Calculated properties

orthorhombic Pd8Cu2S (palladium copper sulfide) (Immm, #71) was studied in r²SCAN, where its ε′(633 nm) equals -5.5 and its imaginary part of the dielectric function at 633 nm equals 18. hexagonal Ta3CrB8 (tantalum chromium boride) (P6/mmm, #191) was studied in r²SCAN, where its ε′(633 nm) equals -12 and its imaginary part of the dielectric function at 633 nm equals 20. tetragonal Ag2CuSbSe4 (I-42m, #121) was studied in r2SCAN+rVV10, where its ε′(633 nm) equals 6.0 and its imaginary part of the dielectric function at 633 nm equals 3.8. hexagonal RaHg5 intermetallic (P6/mmm, #191) was studied in r²SCAN, where its ε′(633 nm) equals -0.86 and its imaginary part of the dielectric function at 633 nm equals 13.